DFT results

We ran r2SCAN-L on D019 Ti3Al (-1.2% biaxial strain in the (10-10) plane) and found that its E(ε) − E(0) is 4.299 meV/atom and its mean in-plane normal stress in the tension-positive convention is -2.999 GPa.

We ran PET-MAD-S 1.6 (machine-learned potential) on Pd (+1.5% biaxial strain in the (111) plane, other dimensions held) and found that its E(ε) − E(0) is 7.619 meV/atom and its mean in-plane normal stress in the tension-positive convention is 5.183 GPa.

We ran PET-MAD-S 1.6 (machine-learned potential) on Ba2Cu2AsSbF2 (space group P4mm, no. 99) (+2.4% biaxial strain in the (001) plane) and found that its E(ε) − E(0) is 3.696 meV/atom and its mean in-plane normal stress in the tension-positive convention is 1.149 GPa.

We ran LDA on cubic Laves phase Au2Pb (-1% biaxial strain in the (001) plane) and found that its E(ε) − E(0) is 1.960 meV/atom and its mean in-plane normal stress in the tension-positive convention is -1.510 GPa.

We ran SevenNet-0 (machine-learned potential) on CsLaSn2O6 (space group P4/mmm) (-1.5% uniaxial strain along [001], other dimensions held) and found that its E(ε) − E(0) is 2.629 meV/atom and its longitudinal stress in uniaxial tension (+) or compression (−) is -4.009 GPa.

We ran r2SCAN+rVV10 on NbSnPtTe6 (space group R3) (+1% biaxial strain in the (0001) plane) and found that its E(ε) − E(0) is 1.368 meV/atom and its mean in-plane normal stress in the tension-positive convention is 0.803 GPa.

When ZrTi2SnS8 (zirconium titanium tin sulfide) (space group C2/m, no. 12) (+3% shear strain between [010] and [001]) is calculated with PET-MAD-S 1.6 (machine-learned potential), the E(ε) − E(0) is 1.148 meV/atom and the shearing stress is 0.599 GPa.

When 4H-Ge (space group P63/mmc) (+3% shear strain between [11-20] and [1-100]) is calculated with TPSS, the E(ε) − E(0) is 3.060 meV/atom and the shearing stress is 1.380 GPa.

We ran PBEsol on CuGaO2 (copper gallium oxide) (space group Pna21, no. 33) (-2.4% uniaxial strain along [001], other dimensions held) and found that its E(ε) − E(0) is 4.867 meV/atom and its longitudinal stress in uniaxial tension (+) or compression (−) is -5.157 GPa.

We ran SevenNet-0+D3(BJ) (machine-learned potential) on cinnabar (HgS) (space group P3221, no. 154) (+1.5% biaxial strain in the (11-20) plane) and found that its E(ε) − E(0) is 1.712 meV/atom and its mean in-plane normal stress in the tension-positive convention is 0.760 GPa.

We ran r²SCAN on HfV2Ta6C6 (hafnium vanadium tantalum carbide) (space group Immm, no. 71) (-2.4% biaxial strain in the (010) plane) and found that its E(ε) − E(0) is 22.89 meV/atom and its mean in-plane normal stress in the tension-positive convention is -12.79 GPa.

When Pb2CdBr6 (lead cadmium bromide) (space group P-31m, no. 162) (-1.5% uniaxial strain along [11-20], other dimensions held) is calculated with LDA, the E(ε) − E(0) is 0.996 meV/atom and the longitudinal stress in uniaxial tension (+) or compression (−) is -0.729 GPa.

When Cu2CdIn2Se5 (copper cadmium indium selenide) (space group Cm, no. 8) (+1.6% biaxial strain in the (001) plane, other dimensions held) is calculated with r²SCAN, the E(ε) − E(0) is 5.056 meV/atom and the mean in-plane normal stress in the tension-positive convention is 1.919 GPa.

When ordered Al0.5Ga0.5N (space group P3m1, no. 156) (-2.4% uniaxial strain along [0001]) is calculated with MACE-MPA-0+D3(BJ) (machine-learned potential), the E(ε) − E(0) is 6.228 meV/atom and the longitudinal stress in uniaxial tension (+) or compression (−) is -7.074 GPa.

We ran GFN1-xTB (tight binding) on InAl6P7 (indium aluminum phosphide) (space group R3m, no. 160) (+2% uniaxial strain along [11-20]) and found that its E(ε) − E(0) is 2.447 meV/atom and its longitudinal stress in uniaxial tension (+) or compression (−) is 1.747 GPa.

When graphite (C) (space group P63/mmc) (+0.75% uniaxial strain along [1-100]) is calculated with r2SCAN+rVV10, the E(ε) − E(0) is 1.562 meV/atom and the longitudinal stress in uniaxial tension (+) or compression (−) is 7.968 GPa.